{"formula": "monoclinic uranyl divanadate", "sg": "P2₁/c", "xc": "r2SCAN", "electron mass (along c) [m_e]": 1.3, "electron mass (along b) [m_e]": 5.1, "electron mass (normal to the bc plane) [m_e]": 40}
{"formula": "orthorhombic CaHoCuS₃", "sg": "Cmcm", "xc": "r2SCAN", "electron mass (along a) [m_e]": 0.38, "electron mass (along c) [m_e]": 1.1, "electron mass (along b) [m_e]": 1.3}
{"formula": "Na2SrPuO4", "sg": "P2/m", "xc": "r2SCAN", "electron mass (at 3° from c) [m_e]": 2.3, "electron mass (along b) [m_e]": 4.4, "electron mass (at 3° from the normal to the bc plane) [m_e]": 13}
{"formula": "monoclinic FeInGaF₆", "sg": "C2", "xc": "r2SCAN+U", "electron mass (along c) [m_e]": 0.42, "electron mass (along b) [m_e]": 0.59, "electron mass (along a) [m_e]": 0.60}
{"formula": "C22H16F6O2S2", "sg": "P-1", "xc": "r2SCAN+rVV10", "electron mass (at 5° from [1−10]) [m_e]": 1.2, "electron mass (at 13° from [110]) [m_e]": 3.1, "electron mass (at 6° from the normal to the ab plane) [m_e]": 17}
{"formula": "orthorhombic Rb₅AsS₄Cl₂", "sg": "Amm2", "xc": "r2SCAN+rVV10", "electron mass (along b) [m_e]": 0.96, "electron mass (along c) [m_e]": 1.5, "electron mass (along a) [m_e]": 22}
{"formula": "monoclinic Ba₂Cu₂Se₂S", "sg": "C2/m", "xc": "r2SCAN+rVV10", "electron mass (at 6° from c) [m_e]": 0.34, "electron mass (along b) [m_e]": 0.46, "electron mass (at 6° from the normal to the bc plane) [m_e]": 1.4}
{"formula": "rhombohedral KTlB₂Br₈", "sg": "R3̄", "xc": "r2SCAN+rVV10", "electron mass (in the ab plane) [m_e]": 1.7, "electron mass (along c) [m_e]": 6.6}
{"formula": "monoclinic HfSnGe₂O₇", "sg": "C2", "xc": "r2SCAN", "electron mass (at 22° from c) [m_e]": 0.97, "electron mass (along b) [m_e]": 1.8, "electron mass (at 5° from [101]) [m_e]": 5.5}
{"formula": "CaIrBr6", "sg": "C2/m", "xc": "r2SCAN+rVV10", "electron mass (along b) [m_e]": 2.3, "electron mass (at 3° from a) [m_e]": 5.0, "electron mass (at 3° from the normal to the ab plane) [m_e]": 44}
{"formula": "triclinic C₂₂H₂₈I₄N₄O₂PtS₂", "sg": "P1̄", "xc": "r2SCAN+rVV10", "electron mass (at 2° from [110]) [m_e]": 0.43, "electron mass (at 3° from [1−10]) [m_e]": 1.9}
{"formula": "monoclinic KCrUO₆", "sg": "P2₁/c", "xc": "r2SCAN+U", "electron mass (along b) [m_e]": 16}
{"formula": "rhombohedral DyCd₂SbO₆", "sg": "R3", "xc": "r2SCAN", "electron mass (in the ab plane) [m_e]": 0.29, "electron mass (along c) [m_e]": 0.32}
{"formula": "triclinic Li₁₀Zn₃Ge₄O₁₆", "sg": "P1", "xc": "r2SCAN", "electron mass (at 16° from a) [m_e]": 0.45, "electron mass (across that direction) [m_e]": 0.49}
{"formula": "triclinic C₃₂H₂₈Cl₄CuN₆O₂", "sg": "P1̄", "xc": "r2SCAN+rVV10", "electron mass (along b) [m_e]": 6.9, "electron mass (at 7° from the normal to the bc plane) [m_e]": 28}
{"formula": "orthorhombic Cu₂ZnO₃", "sg": "Pmmn", "xc": "r2SCAN", "electron mass (along a) [m_e]": 1.6, "electron mass (along b) [m_e]": 8.6, "electron mass (along c) [m_e]": 22}